First-principles data

* bare Mo(110), ordered monolayer of the carboxylic acid C13H26O2 (R-COOH → RCOO* + ½ H2, R = dodecyl), 4.77 molecules per nm², 1 per cell: rev-vdW-DF2 (remark: this kind of calculation missed its lab check; such tilts were far too large; a carboxylate has bent over, and binds through its carbon too) tilt angle of the tails relative to the surface normal 35 degrees
* amorphous SiO2 with 4.1 OH/nm², bis(ethylcyclopentadienyl)ruthenium adsorbed on a full inhibitor layer of 2,2,6,6-tetramethyl-3,5-heptanedione (enol) (bound by Hthd + OH* → C11H19O2* + H2O; 1.4 per nm²), 1.45 nm² cell: r2SCAN+rVV10 (remark: not checked against measurements; one patch of a glass that a learned potential made; the reference layer relaxed to a lower form; the slab has a lower form) adsorption energy for molecular (undissociated) adsorption, negative if favourable -0.85 eV
* Si–N bond-breaking reaction between OH⁻ and a cluster mimicking silicon nitride (Si(NH2)2(OH)-NHSiH3) under aqueous conditions, no further explicit waters, etchant at 1 mol/L, associative path: DLPNO-CCSD(T)/CBS//B3LYP-D4 plus ωB97M-V/SMD solvation (remark: this method missed its lab check; with so few waters the separated reactants lie too high, so the etchant seems too reactive; ωB97M-V's Si-N barriers are far below those from measured etch rates) Gibbs free energy barrier at 25 °C (largest rise from the reactants or any preceding minimum) 72.5 kJ mol⁻¹, base-10 logarithm of the per-bond Eyring rate in s⁻¹ at 25 °C and an etchant concentration of 1 mol L⁻¹ 0.1
* a free-standing (-111) film of 6 cation layers cut from monoclinic (P21/c) Hf0.5Zr0.5O2, Hf and Zr in alternate planes, bare, doped with 2 Y for Hf and 1 O vacancy per 44 Å² cell, dopants in the second cation layer: r2SCAN on r2SCAN+rVV10 geometries (remark: not checked against measurements; includes a move of the O vacancy to the surface) solution energy E_sol with respect to C-type Y2O3 and monoclinic HfO2 0.253 eV per Y, change in vacuum-level discontinuity on dopant incorporation (surface near the dopants minus remote surface) -0.77 eV
* reaction SiH2(OH)2(g) + e⁻ → SiH2(OH)(g) + OH⁺(g) + 2e⁻: r2SCAN-D4//ωB97X-D3(BJ) (remark: not checked against measurements) thermodynamic threshold (T = 0 K) 18.34 eV
* fluorinated (-111) facet of m-HfO2 carrying 18.3 F per nm², one impact of a neutral 25 eV H atom, incident along the normal, aimed at a point 0.1 Å from the highest Hf atom, on a line that passes 0.54 Å from F 1.8 Å above the top and 0.10 Å from Hf at the top, slab at 0 K, at the moment of the greatest force on the projectile: r2SCAN meta-GGA (remark: not checked against measurements; one trajectory, not a mean) potential energy referenced to the undisturbed surface and a distant projectile 11.68 eV
* Pd2B (Pnnm), (101) top surface, current in that plane and perpendicular to [010], single crystal with fully diffuse surfaces: r2SCAN + a Boltzmann size-effect model (remark: not checked against measurements; its bulk resistivity comes from a calculation that missed its lab check) 295 K resistivity of a 5 nm-thick film 30.3 μΩ-cm, 295 K resistivity of a 10 nm-thick film 22.0 μΩ-cm, 295 K resistivity of a 20 nm-thick film 17.7 μΩ-cm
* H-covered Si(111) with one adatom bound to each topmost Si, etch step (*Si)SiH3 + H(g) → *Si• + SiH4(g) (H• breaking the last Si-Si back bond), 1.15 nm² cell: HSE06-D3(BJ)//r2SCAN+rVV10 with a ωB97M-V cluster correction (remark: not checked against measurements) energy of the separated products relative to the separated reactants -0.92 eV, final-state energy relative to the separated reactants (products still adsorbed) -1.16 eV, energy required to desorb the volatile reaction product 0.24 eV
* ionization equilibrium [Ni(HO2)(H2O)5]⁺ ⇌ H⁺ + [Ni(HO2)(OH)(H2O)4] in aqueous media, ligand, in any protonation state: peroxide: r2SCAN-D4/SMD//B3LYP-D4 with no outer waters and a literature proton hydration energy (remark: the same calculation in ωB97M-V/SMD missed its lab check; the method's mean absolute error on like measurements is 4.0 log units) ionisation constant pKa at 25 °C 11.2
* gas-phase dissociation Ge(OMe)4 → Ge(OMe)3 + OCH3: ωB97M-V//ωB97X-D3(BJ) (remark: not checked against measurements) energy required to break the bond at T = 0 K 3.81 eV
* periodic (101) heterostructure of rutile-structured TiO2 and GeO2, 2 and 1 cation planes in turn, stress-free, space group P21/c, the ideal rutile cell's axes, single domain at 0 K and fixed strain: DFT-LDA (remark: the same calculation in r2SCAN+rVV10 missed its lab check; undoped rutile TiO2 comes out much too soft) smallest principal value of the zero-frequency dielectric tensor 34.4, middle eigenvalue of the static dielectric tensor 36.8, max. principal static k-value 45.6
* the gas-phase reaction [BH2(NMe2)]2 → 2 BH2(NMe2): a collision-limit estimate on ωB97M(2)//PBE0-D3(BJ) (remark: not checked against measurements) log10 of an upper bound on the high-pressure rate constant in s⁻¹ at 200 °C 10.9, log10 of an upper bound on the high-pressure rate constant in s⁻¹ at 300 °C 12.4